Calculated properties

Q: What does DFT (LDA) give for Co4Ni (space group Immm) (+2.4% biaxial strain in the (100) plane)?
A: The density of states within about 0.2 eV of the Fermi level is 1.221 states/eV per atom, the spin polarisation near the Fermi level is -72.78 % and the largest spin moment on one atom is 1.631 μB.

Task: estimate the DFT-r2SCAN result for In2NiPd (space group P4/mmm) (+2.25% shear strain between [001] and [100]).
Answer: density of states within about 0.2 eV of the Fermi level 0.379 states/eV per atom, mean Fermi velocity 8.314 10⁵ m/s, energy relative to the unstrained cell 1.536 meV/atom and shear stress 1.349 GPa